Computed values

According to HSE06, orthorhombic silver mercury bromide (AgHgBr3) in Pmn21, #31 has a theoretical VBM–CBM gap of 1.93 eV.
At the r²SCAN level, cubic Hf-V-Pd compound HfVPd6 in Fm-3m, #225 shows a calculated density of 11.82 g cm⁻³, a cohesion energy of 5.03 eV atom⁻¹ and a DOS(E_F) of 0.365 per eV per atom.
At the r²SCAN+rVV10 level, AuScTe3 in P21/m shows a heat of formation of -0.71 eV atom⁻¹.
At the r²SCAN+U+rVV10 level, monoclinic trivanadium heptoxide (V3O7) in P21/m, #11 shows a modulus of elasticity in shear of 26 GPa and a modulus of elasticity of 64 GPa.
According to r²SCAN, BaNb2Co2As4 in P-3m1 has a magnetic moment of 0.00 μB per atom.
According to r²SCAN, Nb3Ag5 in Cmmm (remark: the magnetic order is undecided) has a magnetic moment of 0.00 μB per atom.
According to r²SCAN+rVV10, Ti4CO2 in Pnma has a theoretical VBM–CBM gap of 0.00 eV.
At the r²SCAN level, Ti2CoNi in Pm-3m shows a maximum local moment m_max of 1.50 μB, a net magnetization of 0.10 T, an abs((N_↑ − N_↓)/(N_↑ + N_↓)) at E_F of 2 % and an energy by which FM order is favored over the best competing order of 10 meV per magnetic atom.
According to r²SCAN, LaFeSiH in Pnma has an atomic volume of 17.0 A^3/atom.
At the r²SCAN level, tetragonal Co-Cu-Al compound Co2CuAl3 in P4/mmm, #123 shows an atomic volume of 11.9 A^3/atom.
At the r²SCAN+rVV10 level, Au2O3Se3S in P21 shows a calculated density of 6.58 g cm⁻³, an energy relative to competing phases of 48 meV atom⁻¹ and a cohesion energy of 3.55 eV atom⁻¹.
According to r²SCAN, rhombohedral iron beryllium boride (Fe6Be27B4) in R-3m, #166 has a heat of formation of -0.10 eV atom⁻¹.
According to r²SCAN, tetragonal gold indium selenide (AuInSe2) in P42/m, #84 (remark: with spin-orbit coupling) has an energy relative to competing phases of 33 meV atom⁻¹.
According to r²SCAN+rVV10, triclinic MnCu4C2S2 in P1, #1 has a maximum local moment m_max of 4.22 μB and an energy by which FM order is favored over the best competing order of -138 meV per magnetic atom.
At the HSE06 level, trigonal sodium ruthenium oxide (NaRu3O8) in P-3m1, #164 shows a theoretical VBM–CBM gap of 0.91 eV.
At the r²SCAN+rVV10 level, monoclinic magnesium vanadium selenide (MgV2Se4) in P2/c, #13 shows a magnetic moment of 0.57 μB per atom.
At the r²SCAN level, hexagonal iron(III) fluoride (FeF3) in P6/mmm, #191 shows a modulus of elasticity in shear of 44 GPa and a modulus of elasticity of 114 GPa.
According to vdW-DF-cx, cubic Na-Zn-Bi compound NaZnBi in F-43m, #216 has a magnetic moment of 0.00 μB per atom.
At the r²SCAN+U+rVV10 level, monoclinic FeNbO2F4 in Pc, #7 shows a maximum local moment m_max of 4.09 μB, a net magnetization of 0.00 T and an energy by which FM order is favored over the best competing order of -92 meV per magnetic atom.
At the HSE06 level, CsCe(BO3)(CN2) in P-1 shows a theoretical VBM–CBM gap of 2.43 eV.
At the r²SCAN level, a (110) slab of tetragonal potassium thallium gallium oxide (K2TlGaO4) in I-4, #82 shows a surface energy of 0.81 J/m^2.
According to r²SCAN, tetragonal manganese zinc arsenide (Mn2ZnAs2) in P42/nmc, #137 has a magnetic moment of 0.00 μB per atom.
According to r²SCAN, hexagonal barium carbonate (BaCO3) in P-62m, #189 has a magnetic moment of 0.00 μB per atom.
According to r²SCAN, orthorhombic palladium(III) oxide (Pd2O3) in Cmce, #64 has an atomic volume of 11.0 A^3/atom.